[r²SCAN] Cs2MoOCl5 [I4mm]: cell volume per atom = 30.3 A^3/atom
[OFR2] YZr2B6 [P6/mmm]: cell volume per atom = 10.8 A^3/atom
[r²SCAN] Cs3Tl2InO6 [C2/m]: cell volume per atom = 17.9 A^3/atom
[r²SCAN] V2PdGa [P4/mmm]: cell volume per atom = 13.8 A^3/atom